Simulation summary

| Formula | Space group | Theory | net spin moment [μB per atom] |
|---|---|---|---|
| tetragonal Mg8In | I4/mmm | DFT (r2SCAN) | 0.00 |
| MgSn2As2 | R-3m | r²SCAN+rVV10 | 0.00 |